{"formula": "lanthanum orthoarsenate", "sg": "#88", "xc": "r²SCAN", "bulk modulus B0 [GPa]": 138}
{"formula": "Sr2P2Se6", "sg": "#14", "xc": "r²SCAN", "magnetic moment per atom [Bohr magnetons per atom]": 0.0}